Computed values

When the initial uptake of (ethylcyclopentadienyl)(pyrrolyl)ruthenium after the inhibitor (dimethylamino)trimethylsilane (100 Pa; a full layer wherever it stays) on bare Cu(111) versus methylated amorphous SiO2 (a model of SiOCH), with 2.8 Si-CH3 and 1.4 OH per nm² (gas-phase precursor at a pressure of 10 Pa) is calculated with transition-state theory on r²SCAN+rVV10 (no better than guessing on published processes) (remark: this method missed its lab check on sticking probabilities; first steps on ideal surfaces, not a film's selectivity; one patch of a glass that a learned potential made; the slab may have a lower form; this approach missed its lab check on selectivity; uptake on Cu(111) may be too high; uptake on SiOCH is rough), the log10 of the uptake rate ratio of Cu(111) to SiOCH at 150 °C is 18.7 and the log10 of the uptake rate ratio of Cu(111) to SiOCH at 350 °C is 9.7.